Crystal, Space group, System, Functional, Shortest C-Hf interatomic distance [Å], Shortest C-N interatomic distance [Å], off-center displacement of C from the vacancy at the nearest ideal N site [Å]
hafnium mononitride (HfN), "Fm-3m, no. 225", "C_i, most stable site, C takes a site of N and pushes that atom out, C next to 6 Hf and 1 N, host N displaced off the lattice sites", r2SCAN, 2.13, 2.20, 0.24